Calculated properties

| crystal | system | method | remark | thickness d (outermost atomic plane to outermost atomic plane) [Å] | in-plane 2D polarization [pC/m] | cation effective charge over the full polar displacement [e] |
|---|---|---|---|---|---|---|
| an NbOI2-type monolayer of TiOF2 | relaxed from a polar start | r2SCAN+rVV10 | not checked against measurements; the polar form is unstable; another form is lower than the polar one | 2.48 | 237 | 9.2 |